First-principles data

With r²SCAN+rVV10, we obtain for Sr2SiTe2Se2 [P21/m] an average second-order on-site IFC of Sr atoms of 53 N/m, an average second-order on-site IFC of Si atoms of 221 N/m, an average second-order on-site IFC of Te atoms of 80 N/m and an average second-order on-site IFC of Se atoms of 117 N/m.
Calculations on La3MgAlS7 [P63] with r2SCAN yield an average second-order on-site IFC of La atoms of 112 N/m, an average second-order on-site IFC of Mg atoms of 96 N/m, an average second-order on-site IFC of Al atoms of 214 N/m and an average second-order on-site IFC of S atoms of 111 N/m.
Calculations on 4H-zinc selenide with r2SCAN yield an average second-order on-site IFC of Zn atoms of 100 N/m and an average second-order on-site IFC of Se atoms of 138 N/m.
Calculations on orthorhombic lanthanum monogermanide [Cmcm, No. 63] with r2SCAN yield an average second-order on-site IFC of La atoms of 91 N/m and an average second-order on-site IFC of Ge atoms of 78 N/m.
With r²SCAN+rVV10, we obtain for rhombohedral KPt2Se3 [R-3m, No. 166] an average second-order on-site IFC of K atoms of 26 N/m, an average second-order on-site IFC of Pt atoms of 238 N/m and an average second-order on-site IFC of Se atoms of 162 N/m.
With r²SCAN+U, we obtain for Fe2BP3O12 [P63/m] an average second-order on-site IFC of Fe atoms of 268 N/m, an average second-order on-site IFC of B atoms of 675 N/m, an average second-order on-site IFC of P atoms of 1002 N/m and an average second-order on-site IFC of O atoms of 387 N/m.
With r2SCAN, we obtain for tetragonal Ca8P5Cl [I-4, No. 82] an average second-order on-site IFC of Ca atoms of 78 N/m, an average second-order on-site IFC of P atoms of 97 N/m and an average second-order on-site IFC of Cl atoms of 35 N/m.
With r²SCAN+rVV10, we obtain for monoclinic germanium(IV) sulfate [C2/c, No. 15] an average second-order on-site IFC of Ge atoms of 455 N/m, an average second-order on-site IFC of S atoms of 1202 N/m and an average second-order on-site IFC of O atoms of 381 N/m.
Calculations on marcasite-type iron diphosphide with r2SCAN yield an average second-order on-site IFC of Fe atoms of 337 N/m and an average second-order on-site IFC of P atoms of 246 N/m.
Calculations on Tl2Au2P2Se6 [C2/m] with r²SCAN+rVV10 yield an average second-order on-site IFC of Tl atoms of 19 N/m, an average second-order on-site IFC of Au atoms of 110 N/m, an average second-order on-site IFC of P atoms of 284 N/m and an average second-order on-site IFC of Se atoms of 126 N/m.
Calculations on orthorhombic PdSnS [Pca21, No. 29] with r2SCAN yield an average second-order on-site IFC of Pd atoms of 169 N/m, an average second-order on-site IFC of Sn atoms of 150 N/m and an average second-order on-site IFC of S atoms of 135 N/m.
Calculations on hexagonal CaCuSb [P63/mmc, No. 194] with r2SCAN yield an average second-order on-site IFC of Ca atoms of 56 N/m, an average second-order on-site IFC of Cu atoms of 75 N/m and an average second-order on-site IFC of Sb atoms of 124 N/m.
Calculations on hexagonal Na3La9O3(BO3)8 [P-62m, No. 189] with r2SCAN yield an average second-order on-site IFC of Na atoms of 41 N/m, an average second-order on-site IFC of La atoms of 199 N/m, an average second-order on-site IFC of B atoms of 620 N/m and an average second-order on-site IFC of O atoms of 274 N/m.
Calculations on triclinic V2Te2O7F2 [P-1, No. 2] with r²SCAN+U+rVV10 yield an average second-order on-site IFC of V atoms of 522 N/m, an average second-order on-site IFC of Te atoms of 409 N/m, an average second-order on-site IFC of O atoms of 250 N/m and an average second-order on-site IFC of F atoms of 125 N/m.
Calculations on orthorhombic antiperovskite Ca3AsN with r2SCAN yield an average second-order on-site IFC of Ca atoms of 96 N/m, an average second-order on-site IFC of As atoms of 65 N/m and an average second-order on-site IFC of N atoms of 136 N/m.
Calculations on tetragonal Gd5In3O [I4/mcm, No. 140] with r2SCAN yield an average second-order on-site IFC of Gd atoms of 89 N/m, an average second-order on-site IFC of In atoms of 70 N/m and an average second-order on-site IFC of O atoms of 120 N/m.
With r2SCAN, we obtain for rhombohedral InAlO2 [R-3m, No. 166] an average second-order on-site IFC of In atoms of 147 N/m, an average second-order on-site IFC of Al atoms of 293 N/m and an average second-order on-site IFC of O atoms of 233 N/m.
Calculations on tetragonal CuIn2AsTe2 [I-4m2, No. 119] with r²SCAN+rVV10 yield an average second-order on-site IFC of Cu atoms of 67 N/m, an average second-order on-site IFC of In atoms of 120 N/m, an average second-order on-site IFC of As atoms of 145 N/m and an average second-order on-site IFC of Te atoms of 125 N/m.
With r2SCAN, we obtain for AgCrTeO6 [Cc] an average second-order on-site IFC of Ag atoms of 131 N/m, an average second-order on-site IFC of Cr atoms of 411 N/m, an average second-order on-site IFC of Te atoms of 632 N/m and an average second-order on-site IFC of O atoms of 224 N/m.
Calculations on triclinic stannous sulfate [P-1, No. 2] with r²SCAN+rVV10 yield an average second-order on-site IFC of Sn atoms of 119 N/m, an average second-order on-site IFC of S atoms of 1186 N/m and an average second-order on-site IFC of O atoms of 342 N/m.
With r2SCAN, we obtain for hexagonal K2CaSi2O5(CO3) [P6322, No. 182] an average second-order on-site IFC of K atoms of 47 N/m, an average second-order on-site IFC of Ca atoms of 128 N/m, an average second-order on-site IFC of Si atoms of 751 N/m, an average second-order on-site IFC of C atoms of 933 N/m and an average second-order on-site IFC of O atoms of 358 N/m.
Calculations on Y10Mn13C18 [I-43m] with r2SCAN yield an average second-order on-site IFC of Y atoms of 176 N/m, an average second-order on-site IFC of Mn atoms of 269 N/m and an average second-order on-site IFC of C atoms of 242 N/m.
With r2SCAN, we obtain for cubic MnCu7 [Fm-3m, No. 225] an average second-order on-site IFC of Mn atoms of 151 N/m and an average second-order on-site IFC of Cu atoms of 108 N/m.
Calculations on monoclinic potassium tetratitanate [C2/m, No. 12] with r2SCAN yield an average second-order on-site IFC of K atoms of 39 N/m, an average second-order on-site IFC of Ti atoms of 408 N/m and an average second-order on-site IFC of O atoms of 217 N/m.